DFT results

Q: What does DFT-r2SCAN give for a Zn atom (bonded to 5 O; to 4 O without the defect; 2.60 Å from the defect) at interstitial H (charge -1; as a hydroxyl; nearest metals Ga at 2.5 Å, Zn at 2.6 Å, Ga at 2.6 Å, In at 2.8 Å and Ga at 3.0 Å) in a-InGaZnO4 (cooling rate 270 K/ps) (remark: such values missed their lab check; a learned potential made the glass; metals trap two of the electrons, and in HSE06 such forms are almost never as stable as charge +1; includes a lasting rearrangement of the glass)?
A: The quadrupole coupling C_Q of ⁶⁷Zn is -33.3 MHz and the field-gradient asymmetry η is 0.52.